Relaxed structures from a DFT study of the aqueous cleavage of the Mo-O bond of MoO2(OH)-OMoO2OH (a cluster model of MoO3) by H3PO4; 4 further explicit waters

They can include metastable forms and fragments. Learned potentials proposed many of the starting structures.

The reactants' complex (13 H, 2 Mo, 15 O and 1 P atoms, singlet), relaxed in B3LYP-D4 in a continuum of water:
31
pbc="F F F"
O 0.854 -0.17 3.346
Mo -0.635 -0.808 2.732
O -0.337 -1.552 1.166
O -1.214 -1.999 3.828
O -1.93 0.586 2.569
Mo -2.213 2.186 1.661
O -2.739 3.394 2.736
O -3.407 1.952 0.448
O -0.643 2.729 0.862
O -0.888 -0.129 -3.262
P -1.234 0.366 -1.833
O -2.553 1.186 -2.071
O -1.628 -0.879 -0.972
O -0.154 1.193 -1.191
O 2.597 1.21 1.755
O 1.646 -2.118 -0.596
O 0.821 -2.018 -3.243
O 2.227 0.397 -0.619
H 0.945 -2.067 0.101
H 1.305 0.74 -0.879
H -0.198 -0.904 -3.291
H -2.963 1.513 -1.229
H -1.102 -1.084 -0.135
H -0.404 2.203 0.03
H 3.498 1.047 2.077
H 2.289 -2.78 -0.298
H 2.405 0.715 0.354
H 1.102 -2.141 -2.303
H 0.425 -2.863 -3.509
H 2.127 -0.616 -0.601
H 1.999 0.711 2.365

The products' complex (13 H, 2 Mo, 15 O and 1 P atoms, singlet), relaxed in B3LYP-D4 in a continuum of water:
31
pbc="F F F"
O -0.199 -4.629 2.773
Mo 0.235 -3.331 1.731
O -0.373 -3.682 0.122
O 2.114 -3.228 1.748
O -0.488 -1.846 2.317
Mo 2.111 0.229 0.295
O 2.796 1.381 -0.808
O 1.581 1.057 1.721
O 3.301 -0.946 0.737
O 0.214 -0.162 -3.009
P -0.341 -0.766 -1.764
O -0.722 -2.257 -1.917
O -1.674 -0.036 -1.304
O 0.629 -0.666 -0.546
O -1.185 2.56 -1.105
O -2.043 -0.095 1.396
O -0.874 2.184 1.574
O 0.96 2.252 -2.53
H 2.579 -2.432 1.388
H -1.397 -0.814 1.781
H 1.72 2.09 -1.894
H -0.592 -2.855 -1.075
H -1.595 0.971 -1.311
H -1.838 3.236 -1.346
H -1.077 2.6 -0.12
H -2.044 -0.209 0.409
H -1.62 0.828 1.552
H -1.11 2.808 2.279
H 0.068 1.92 1.723
H 0.16 2.524 -1.958
H 0.704 1.31 -2.855

An intermediate (13 H, 2 Mo, 15 O and 1 P atoms, singlet), relaxed in B3LYP-D4 in a continuum of water:
31
pbc="F F F"
O 2.989 -3.966 1.531
Mo 2.325 -2.525 0.864
O 2.87 -1.149 1.798
O 2.858 -2.351 -0.791
O 0.433 -2.595 0.916
Mo -1.066 -1.465 0.679
O -2.336 -2.58 0.592
O -1.096 -0.711 2.211
O -2.365 0.143 0.057
O 0.966 1.284 -1.023
P 0.589 0.085 -1.846
O -0.238 0.484 -3.118
O 1.836 -0.639 -2.46
O -0.232 -0.962 -1.061
O 2.136 1.257 1.245
O 0.124 1.706 2.793
O -1.16 2.431 0.378
O -2.819 0.272 -2.635
H -0.388 2.174 -0.177
H -1.955 1.059 0.226
H -1.237 0.448 -2.995
H -2.598 0.136 -0.908
H 2.296 -1.279 -1.823
H 1.39 1.465 1.911
H 2.46 0.313 1.452
H -0.335 0.837 2.812
H 0.254 1.979 3.715
H -0.806 2.412 1.29
H 1.701 1.24 0.315
H -3.386 1.013 -2.906
H -3.212 -0.518 -3.043

An intermediate (13 H, 2 Mo, 15 O and 1 P atoms, singlet), relaxed in B3LYP-D4 in a continuum of water:
31
pbc="F F F"
O -0.506 -1.471 2.123
Mo -2.129 -0.876 1.356
O -2.589 0.308 2.487
O -3.362 -2.048 1.393
O -2.159 0.065 -0.263
Mo -1.182 1.375 -1.243
O -2.013 2.802 -0.862
O -1.694 1.018 -2.83
O 0.524 2.289 -2.156
O 2.418 2.323 1.136
P 1.516 1.151 0.959
O 2.188 0.039 0.052
O 1.269 0.494 2.376
O 0.146 1.467 0.338
O 0.257 -0.581 -1.603
O 0.386 -3.882 1.369
O 1.887 4.051 -0.878
O -1.143 -2.509 -0.432
H 0.093 -4.655 1.878
H 0.411 2.569 -3.079
H 1.553 -0.312 -0.641
H 1.04 3.024 -1.659
H 0.637 -0.28 2.352
H 1.333 4.777 -0.55
H -0.227 -1.384 -1.262
H 1.346 -3.986 1.265
H -0.138 -2.379 1.93
H 2.135 3.522 -0.074
H 0.455 -0.744 -2.538
H -1.828 -2.952 -0.957
H -0.626 -3.216 0.016

An intermediate (13 H, 2 Mo, 15 O and 1 P atoms, singlet), relaxed in B3LYP-D4 in a continuum of water:
31
pbc="F F F"
O -1.199 -0.553 4.079
Mo -1.222 -2 2.933
O -2.085 -3.275 3.668
O 0.382 -2.512 2.598
O -1.982 -1.539 1.313
Mo -1.648 -0.406 -0.23
O -3.169 0.321 -0.391
O -1.629 -1.605 -1.44
O -0.627 0.831 -1.554
O 0.318 1.393 3.314
P 0.321 1.598 1.831
O 0.35 3.148 1.545
O 1.625 1.031 1.134
O -0.884 0.974 1.118
O 0.675 -1.173 0.091
O 0.759 -0.151 -3.472
O 0.167 3.369 -1.104
O 1.649 -2.375 -2.13
H 0.207 -0.402 -4.229
H -0.477 4.011 -1.448
H 0.305 3.355 0.567
H -0.087 0.449 -2.334
H 1.435 0.169 0.657
H 1.002 3.574 -1.555
H 0.756 -1.797 0.842
H 1.106 -0.999 -3.104
H -0.58 0.227 3.837
H -0.329 1.757 -1.346
H 1.051 -1.634 -0.703
H 2.6 -2.572 -2.147
H 1.209 -3.215 -2.341

An intermediate (13 H, 2 Mo, 15 O and 1 P atoms, singlet), relaxed in B3LYP-D4 in a continuum of water:
31
pbc="F F F"
O -1.015 -2.638 -2.152
Mo 0.429 -2.57 -1.162
O 0.007 -2.837 0.499
O 1.498 -3.817 -1.663
O 1.384 -0.878 -1.341
Mo 0.7 1.075 -0.398
O -0.043 2.206 0.654
O 1.051 1.932 -1.809
O 2.265 0.776 0.598
O -2.995 -1.241 -1.25
P -2.452 -0.034 -0.42
O -2.811 -0.104 1.03
O -3.056 1.215 -1.139
O -0.9 -0.047 -0.637
O 0.839 -1.082 2.457
O -1.042 0.563 2.708
O 4.007 -0.637 -0.943
O -2.52 3.427 0.079
H 4.589 -0.185 -1.575
H 3.034 0.333 0.153
H -2.278 -1.842 -1.653
H -1.598 3.229 0.344
H -2.894 2.112 -0.675
H 1.547 -0.574 2.017
H 0.554 -1.747 1.785
H -0.691 1.376 2.28
H -0.26 -0.145 2.627
H 4.526 -1.374 -0.583
H 2.378 -0.933 -1.375
H -2.457 4.189 -0.52
H -1.796 0.254 2.065

An intermediate (13 H, 2 Mo, 15 O and 1 P atoms, singlet), relaxed in B3LYP-D4 in a continuum of water:
31
pbc="F F F"
O -1.99 2.259 -0.904
Mo -2.301 1.481 0.617
O -3.992 1.548 0.945
O -1.438 2.29 1.886
O -1.702 -0.379 0.504
Mo -0.14 -1.366 1.56
O -0.331 -3.042 1.468
O 1.346 -1.033 2.338
O -1.221 -0.848 3.032
O 2.937 -0.609 -1.229
P 1.458 -0.145 -1.165
O 0.995 -0.195 -2.639
O 1.327 1.313 -0.68
O 0.657 -1.102 -0.283
O 1.287 1.933 1.737
O -1.368 0.692 -3.052
O 3.859 -1.247 1.064
O -2.344 -1.476 -1.676
H 0.328 2.105 1.902
H -2.186 -0.917 2.937
H 4.495 -0.602 1.413
H -2.064 -0.801 -2.338
H 3.075 -1.183 1.649
H 1.498 1.135 2.254
H 1.329 1.541 0.352
H -1.609 1.365 -2.368
H 0.063 0.189 -2.839
H -1.578 1.076 -3.918
H 3.356 -0.857 -0.316
H -1.947 -0.864 -0.393
H -1.802 -2.26 -1.858

An intermediate (13 H, 2 Mo, 15 O and 1 P atoms, singlet), relaxed in B3LYP-D4 in a continuum of water:
31
pbc="F F F"
O -1.74 0.957 -2.354
Mo -1.839 1.274 -0.677
O -3.312 2.054 -0.369
O -0.482 2.397 -0.135
O -1.816 -0.342 0.316
Mo 0.081 -1.66 0.695
O -0.551 -2.835 -0.358
O 1.615 -2.238 1.127
O -0.838 -2.008 2.319
O 3.202 -0.18 -0.6
P 1.911 0.355 -1.297
O 2.103 -0.18 -2.752
O 1.749 1.846 -1.211
O 0.648 -0.329 -0.692
O 0.573 0.362 1.954
O 3.348 0.49 1.883
O 0.119 0.308 -4.313
O -3.522 -1.223 2.055
H 0.122 0.37 2.814
H -1.811 -1.882 2.377
H -0.593 0.556 -3.681
H -2.589 -0.585 0.922
H 0.259 1.098 -4.86
H 0.298 1.182 1.504
H 0.448 2.265 -0.577
H 2.386 0.447 2.085
H 1.336 0.027 -3.4
H 3.756 -0.204 2.424
H 3.311 0.076 0.385
H -3.933 -0.599 2.675
H -4.239 -1.797 1.74

The products' complex (13 H, 2 Mo, 15 O and 1 P atoms, singlet), relaxed in B3LYP-D4 in a continuum of water:
31
pbc="F F F"
O 2 1.232 2.087
Mo 0.525 0.824 2.882
O -0.828 1.262 1.848
O 0.475 1.783 4.512
O 0.463 -0.893 3.166
Mo 1.154 -1.708 -0.306
O 2.778 -1.755 0.174
O 0.972 -2.724 -1.659
O 0.067 -2.352 1.046
O 0.698 0.076 -0.699
P 0.226 1.324 -1.532
O -0.465 2.254 -0.484
O -0.657 0.949 -2.668
O 1.512 2.045 -2.032
O -2.536 -0.679 -1.916
O -1.705 -3.003 -2.621
O 3.072 2.573 -0.075
O -2.36 -0.757 0.633
H -0.246 1.6 5.141
H 0.225 -1.928 1.952
H 2.162 2.3 -1.271
H -0.616 1.878 0.451
H -1.842 -0.02 -2.26
H 2.692 2.111 0.711
H -2.231 -1.61 -2.224
H -2.473 -0.67 -0.882
H -1.728 -3.144 -3.581
H 3.066 3.515 0.156
H -1.737 -1.491 0.792
H -1.908 0.016 1.039
H -0.756 -3.006 -2.379

The products' complex (13 H, 2 Mo, 15 O and 1 P atoms, singlet), relaxed in B3LYP-D4 in a continuum of water:
31
pbc="F F F"
O -2.119 1.518 -2.454
Mo -1.78 2.539 -1.089
O -2.644 4.012 -1.265
O -0.061 2.874 -1.031
O -2.285 1.628 0.538
Mo 0.188 -1.441 1.503
O 0.432 -2.831 0.561
O 1.543 -1.358 2.538
O -1.113 -1.987 2.775
O 3.196 -0.634 -0.93
P 1.754 -0.133 -1.157
O 1.192 -1.076 -2.254
O 1.834 1.327 -1.682
O 0.902 -0.142 0.105
O -0.384 0.697 2.266
O 4.052 -0.72 1.438
O -1.349 -1.049 -2.423
O -1.715 -1.071 0.28
H -0.77 0.676 3.156
H -1.98 -2.266 2.433
H -1.792 -1.609 -3.079
H -2.082 -0.163 0.378
H -1.669 -0.119 -2.561
H -1.05 1.159 1.7
H 1.054 1.955 -1.433
H 4.355 0.141 1.77
H 0.173 -1.068 -2.387
H 3.256 -0.94 1.969
H 3.567 -0.624 0.048
H -3.109 1.892 0.983
H -1.595 -1.189 -0.695

The reactants' complex (13 H, 2 Mo, 15 O and 1 P atoms, singlet), relaxed in B3LYP-D4 in a continuum of water:
31
pbc="F F F"
O 1.879 -1.773 0.704
Mo -0.094 -2.159 -0.015
O 0.577 -2.893 -1.392
O -0.342 -3.435 1.072
O -1.835 -1.737 -0.581
Mo -2.919 -0.494 -1.511
O -3.793 0.481 -0.359
O -4.019 -1.288 -2.568
O -1.849 0.564 -2.417
O -1.042 4.14 0.934
P -1.012 2.821 0.278
O -1.51 2.902 -1.212
O 0.443 2.218 0.301
O -1.897 1.713 0.994
O 3.132 -0.69 -1.394
O 0.507 -0.085 -1.036
O -0.574 -0.659 1.593
O 1.782 -0.222 2.865
H 1.408 -0.162 -1.43
H 1.993 -0.591 3.738
H -0.121 0.152 -1.755
H -1.608 2.032 -1.707
H 1.98 -1.21 1.522
H -2.709 1.371 0.507
H 3.836 -0.029 -1.289
H 0.525 1.321 -0.14
H 3.449 -1.304 -2.076
H -1.055 0.162 1.343
H 0.164 -0.381 2.186
H 2.203 0.652 2.836
H 2.5 -1.415 0.01
